Calculated properties

We ran r2SCAN+rVV10 on the Fm-3m Al(111)/Pmc2_1 AlGaN2(100) [wurtzite (11-20)] interface and found that its shortest distance across is 1.92 Å and its interface dipole is -0.137 eV.